Computed values

formula & symmetry & system & theory & result \\
\hline
monoclinic ZrTeSe4 & C2/m & - & DFT-LDA & electron band mass 0.09 mₑ \\
orthorhombic Sc4CSeS2 & Imma & Imma chemical order, 62% hetero-pairs & GGA-PBEsol & atomic volume 16.7 Å3/atom \\